Calculated properties

HoRh(110) grown on TiNiSn(110) by r2SCAN+rVV10 (remark: this method failed a lab check: work of separation) → interfacial work of separation 3.13 J/m²
Fe(110) in contact with SrO-terminated SrTiO<sub>3</sub>(001) by r2SCAN+rVV10 → film–substrate separation 2.38 Å
Fm-3m LiCl(100) on Cmc21 Cs2Se3(010) by r2SCAN+rVV10 → interfacial work of separation 0.277 J/m², d<sub>min</sub> (film–substrate) 2.67 Å, interface dipole 0.821 eV
Nb<sub>5</sub>B<sub>6</sub>(010) grown on Pt<sub>2</sub>Si(100) by r2SCAN+rVV10 → interfacial work of separation 4.16 J/m², d<sub>min</sub> (film–substrate) 2.59 Å, Φ(Nb<sub>5</sub>B<sub>6</sub>) − Φ(Pt<sub>2</sub>Si) -1.09 eV